Calculated properties

tetragonal MgAs2 (211) surface (space group I4122, tetragonal), terminated by a half layer of As, with MgAs beneath, from the bulk band edges
functional: r²SCAN
ionization potential (IP): 5.05 eV

tetragonal MnTi2O4 (110) surface (space group I41/a, tetragonal), O-terminated, with Ti2O2 beneath, from the bulk band edges
functional: HSE
ionization potential (IP): 4.11 eV